[DFT-HSE06] Ba2CdH6P4O16(011) surface in No. 14, terminated by BaHO2 over HO, from the bulk band edges: electron affinity = 1.15 eV
[DFT-HSE06] LaI3 in Cmcm, (010) surface, ending in I over 2 I, from the bulk band edges: electron affinity = 3.83 eV
[DFT-HSE06] willemite-type Zn2GeO4(10-11) surface, terminated by O over Zn, Ge, O, Zn (out of ZnO) and 2 O, from the bulk band edges: electron affinity = 4.60 eV
[DFT-r2SCAN] ScLa3O6(01-12) surface in No. 148, terminated by O (out of LaO2) over LaO (out of LaO2) and La, from the bulk band edges: electron affinity = 1.04 eV